According to harmonic transition-state theory on rev-vdW-DF2, scission of chemisorbed Ir(CO) into adsorbed Ir and adsorbed CO on Al/Ir-terminated IrAl(110) (remark: this method missed its lab check on barriers) has a log10 of the forward rate constant in s⁻¹ at 200 °C of 5.6, a log10 of the forward rate constant in s⁻¹ at 300 °C of 6.8, a log10 of the forward rate constant in s⁻¹ at 400 °C of 7.7 and a log10(k_rev/s⁻¹) at 300 °C, per site at unit coverages of 8.3. At the harmonic transition-state theory on optB88-vdW//rev-vdW-DF2 level, the reaction Al(CH3CH(CH2)CH3)2* → Al(CH3CH(CH2)CH3)* + CH3CH(CH2)CH3* on Al-terminated γ-TiAl(110) (remark: the same calculation in rev-vdW-DF2 missed its lab check on barriers; no saddle, as the path falls straight to the products) shows a log10 of the forward rate constant in s⁻¹ at 200 °C of 12.6, a log10 of the forward rate constant in s⁻¹ at 300 °C of 12.6, a log10 of the forward rate constant in s⁻¹ at 400 °C of 12.6 and a log10(k_rev/s⁻¹) at 300 °C, per site at unit coverages of 11.0. At the harmonic transition-state theory on rev-vdW-DF2 level, the reaction Ni(tmeda)Cl* + AlH(CH3)2Cl* → NiH(tmeda)Cl* + Al(CH3)2Cl* on Al/Ni-terminated NiAl(110) (tmeda: tetramethylethylenediamine) (remark: this method missed its lab check on barriers; an earlier saddle may be higher; further bonds break past the saddle) shows a log10 of the site-normalized forward rate constant in s⁻¹ at unit coverages, 200 °C of 13.0, a log10 of the site-normalized forward rate constant in s⁻¹ at unit coverages, 300 °C of 13.1, a log10 of the site-normalized forward rate constant in s⁻¹ at unit coverages, 400 °C of 13.1 and a log10(k_rev/s⁻¹) at 300 °C, per site at unit coverages of 6.1. According to harmonic transition-state theory on RPBE//rev-vdW-DF2, CH3NH2(a) → CH3NH(a) + H(a) on HfN(100)-Hf/N (remark: the program warned about an electronic state; the barrier may be too low, as DFT didn't follow the whole path) has a log10 of the forward rate constant in s⁻¹ at 200 °C of 2.9, a log10 of the forward rate constant in s⁻¹ at 300 °C of 4.6, a log10 of the forward rate constant in s⁻¹ at 400 °C of 5.9, a log10(k_rev/s⁻¹) at 300 °C, per site at unit coverages of 0.2 and a base-10 logarithm of the reactive sticking coefficient at 300 °C of -7.5.